{"compound": "orthorhombic BeScAlTiO6", "space_group": "Pna2_1", "method": "r²SCAN", "density [g/cc]": 3.86, "cohesive energy (E_coh) [eV/atom]": 6.70}
{"compound": "rhombohedral MgPd3B", "space_group": "R-3c", "method": "r²SCAN", "density [g/cc]": 8.28, "cohesive energy (E_coh) [eV/atom]": 4.51, "electronic density of states at the Fermi level N(EF) [per eV per atom]": 0.261}
{"compound": "rhombohedral In2SbTe", "space_group": "R-3m", "method": "r²SCAN", "density [g/cc]": 6.85, "energy relative to competing phases [meV atom⁻¹]": 115, "cohesive energy (E_coh) [eV/atom]": 2.65, "electronic density of states at the Fermi level N(EF) [per eV per atom]": 0.24}
{"compound": "Sc2TiB4N", "space_group": "R-3m", "method": "r²SCAN", "density [g/cc]": 4.14, "energy relative to competing phases [meV atom⁻¹]": 42, "cohesive energy (E_coh) [eV/atom]": 6.55, "electronic density of states at the Fermi level N(EF) [per eV per atom]": 0.25}
{"compound": "monoclinic ZrTi4Sn3O16", "space_group": "Pc", "method": "r²SCAN", "density [g/cc]": 5.45, "energy relative to competing phases [meV atom⁻¹]": 23, "cohesive energy (E_coh) [eV/atom]": 6.13}
{"compound": "cubic KB6", "space_group": "Pm-3m", "method": "r²SCAN", "density [g/cc]": 2.31, "energy relative to competing phases [meV atom⁻¹]": -8, "cohesive energy (E_coh) [eV/atom]": 5.51, "electronic density of states at the Fermi level N(EF) [per eV per atom]": 0.17, "measured": "density 2.29 g/cm³ (CaB6 type, cubic, liquid displacement)"}
{"compound": "trigonal Ca2FePdH6", "space_group": "P-3m1", "method": "r²SCAN", "density [g/cc]": 3.95, "energy relative to competing phases [meV atom⁻¹]": 121, "cohesive energy (E_coh) [eV/atom]": 3.14}
{"compound": "rhombohedral NiSnO3", "space_group": "R-3", "method": "r²SCAN+rVV10", "density [g/cc]": 6.81, "energy relative to competing phases [meV atom⁻¹]": 64, "cohesive energy (E_coh) [eV/atom]": 4.98}
{"compound": "tetragonal Ta2Si", "space_group": "I4/mcm", "method": "GGA-PBEsol", "density [g/cc]": 13.65, "energy relative to competing phases [meV atom⁻¹]": -2, "electronic density of states at the Fermi level N(EF) [per eV per atom]": 0.51, "measured": "density 13.56 g/cm³ (Al2Cu type)"}
{"compound": "orthorhombic Cs2ZrTe3", "space_group": "Cmcm", "method": "r²SCAN", "density [g/cc]": 4.46, "energy relative to competing phases [meV atom⁻¹]": -37, "cohesive energy (E_coh) [eV/atom]": 3.60}
{"compound": "HfO2", "space_group": "P42/nmc", "method": "r²SCAN", "density [g/cc]": 10.50, "energy relative to competing phases [meV atom⁻¹]": 48, "cohesive energy (E_coh) [eV/atom]": 7.77, "measured": "HfO2 (monoclinic, P21/c): cohesive energy 7.6959 eV per atom (0 K); HfO2 (tetragonal, P42/nmc): density 10010 kg/m³"}
{"compound": "Bi2SnS4", "space_group": "R-3m", "method": "r²SCAN+rVV10", "density [g/cc]": 6.09, "energy relative to competing phases [meV atom⁻¹]": 49, "cohesive energy (E_coh) [eV/atom]": 3.40}
{"compound": "orthorhombic Pb2Ga4SiO10", "space_group": "Fdd2", "method": "r²SCAN", "density [g/cc]": 5.25, "energy relative to competing phases [meV atom⁻¹]": 64, "cohesive energy (E_coh) [eV/atom]": 4.96}
{"compound": "rhombohedral Tb4Ti3O12", "space_group": "R-3", "method": "r²SCAN", "density [g/cc]": 7.50}
{"compound": "TlCu3In7Te12I", "space_group": "R3", "method": "r²SCAN+rVV10", "density [g/cc]": 5.88, "energy relative to competing phases [meV atom⁻¹]": 46, "cohesive energy (E_coh) [eV/atom]": 3.06}
{"compound": "orthorhombic Li13I17", "space_group": "Fmm2", "method": "r²SCAN+D4", "density [g/cc]": 4.14}
{"compound": "tetragonal ThNi2Si2", "space_group": "I4/mmm", "method": "r²SCAN", "density [g/cc]": 8.54, "energy relative to competing phases [meV atom⁻¹]": 14, "cohesive energy (E_coh) [eV/atom]": 5.77, "electronic density of states at the Fermi level N(EF) [per eV per atom]": 0.50, "measured": "density 8.49 g/cm³ (ThCr2Si2 type, X-ray density, X-ray diffraction)"}
{"compound": "rhombohedral La7Y2BiP6S2", "space_group": "R-3", "method": "r²SCAN", "density [g/cc]": 5.47, "energy relative to competing phases [meV atom⁻¹]": 45, "cohesive energy (E_coh) [eV/atom]": 5.48, "electronic density of states at the Fermi level N(EF) [per eV per atom]": 0.22}
{"compound": "rocksalt GaTe", "method": "r²SCAN+rVV10", "density [g/cc]": 6.63, "energy relative to competing phases [meV atom⁻¹]": 185, "cohesive energy (E_coh) [eV/atom]": 3.00, "electronic density of states at the Fermi level N(EF) [per eV per atom]": 0.36, "measured": "GaTe (monoclinic, C2/m): density 5.44 g/cm³"}
{"compound": "monoclinic Mn5Ti3Ge2O20", "space_group": "P2/m", "method": "r²SCAN+U", "density [g/cc]": 5.08, "energy relative to competing phases [meV atom⁻¹]": 7}
{"compound": "rhombohedral YHf2N2", "space_group": "R-3m", "method": "r²SCAN", "density [g/cc]": 10.41, "energy relative to competing phases [meV atom⁻¹]": 24, "cohesive energy (E_coh) [eV/atom]": 6.87, "electronic density of states at the Fermi level N(EF) [per eV per atom]": 0.37}
{"compound": "zincblende AlP", "space_group": "F-43m", "method": "r²SCAN+rVV10", "density [g/cc]": 2.35, "energy relative to competing phases [meV atom⁻¹]": -561, "cohesive energy (E_coh) [eV/atom]": 4.37, "measured": "density 2.42 g/cm³ (zincblende, 298 K), cohesive energy 4.26 eV per atom (bulk 3D crystal)"}
{"compound": "tetragonal K2CuOsO6", "space_group": "I4/mmm", "method": "r²SCAN+U", "density [g/cc]": 5.61}
{"compound": "trigonal Li2MgSi4Se2S2", "space_group": "P-3m1", "method": "r²SCAN+rVV10", "density [g/cc]": 2.80, "energy relative to competing phases [meV atom⁻¹]": 84, "cohesive energy (E_coh) [eV/atom]": 4.08}
{"compound": "trigonal HfNb6Mo5", "space_group": "P-3m1", "method": "r²SCAN", "density [g/cc]": 9.83, "cohesive energy (E_coh) [eV/atom]": 6.17, "electronic density of states at the Fermi level N(EF) [per eV per atom]": 0.81}
{"compound": "hexagonal Sr6NiIn2", "space_group": "P-62m", "method": "r²SCAN", "density [g/cc]": 4.02, "energy relative to competing phases [meV atom⁻¹]": 113, "cohesive energy (E_coh) [eV/atom]": 2.45, "electronic density of states at the Fermi level N(EF) [per eV per atom]": 1.02}
{"compound": "orthorhombic SiSe", "space_group": "Cmcm", "method": "rev-vdW-DF2", "density [g/cc]": 4.26, "energy relative to competing phases [meV atom⁻¹]": 324, "electronic density of states at the Fermi level N(EF) [per eV per atom]": 0.04}
{"compound": "hexagonal GdFeO3", "space_group": "P6_3cm", "method": "r²SCAN+U", "density [g/cc]": 6.71, "energy relative to competing phases [meV atom⁻¹]": 53, "measured": "GdFeO3 (Pnma): density 7.531 g/cm³ (single crystal, X-ray density, X-ray diffraction)"}
{"compound": "orthorhombic Ba6PdTi2O11", "space_group": "Immm", "method": "r²SCAN+rVV10", "density [g/cc]": 6.33, "energy relative to competing phases [meV atom⁻¹]": -13, "cohesive energy (E_coh) [eV/atom]": 5.98}
{"compound": "cubic InN", "space_group": "Pm-3n", "method": "r²SCAN", "density [g/cc]": 5.60, "energy relative to competing phases [meV atom⁻¹]": 143, "cohesive energy (E_coh) [eV/atom]": 3.55, "measured": "InN (P63mc): cohesive energy 3.86 eV per atom (heats of formation); InN (wurtzite, P63mc): density 6810 kg/m³ (300 K)"}
{"compound": "PbScS3", "space_group": "R-3", "method": "r²SCAN", "density [g/cc]": 4.40, "energy relative to competing phases [meV atom⁻¹]": 154, "cohesive energy (E_coh) [eV/atom]": 4.36}
{"compound": "monoclinic Na2BiSbSe4", "space_group": "C2", "method": "r²SCAN", "density [g/cc]": 5.27, "energy relative to competing phases [meV atom⁻¹]": 17, "cohesive energy (E_coh) [eV/atom]": 2.93}